Simulation summary

We ran r2SCAN+U on Mg14NiCoO16 (magnesium nickel cobalt oxide) (Pmmm) and found that its mean Bader charge (Mg) is 1.74 e, its mean Bader charge (Ni) is 1.24 e, its mean Bader charge (Co) is 1.32 e and its mean Bader charge (O) is -1.69 e.

We ran r2SCAN+rVV10 on luzonite-type InGa3As4 and found that its mean Bader charge (In) is 0.81 e, its mean Bader charge (Ga) is 0.77 e and its mean Bader charge (As) is -0.78 e.

We ran r²SCAN on intermetallic MnPt3Zn (C2/c) and found that its mean Bader charge (Mn) is 1.04 e, its mean Bader charge (Pt) is -0.56 e and its mean Bader charge (Zn) is 0.64 e.

We ran r²SCAN on intermetallic Y5Fe2Cu (I4/mcm) and found that its mean Bader charge (Y) is 1.24 e, its mean Bader charge (Fe) is -1.90 e and its mean Bader charge (Cu) is -2.38 e.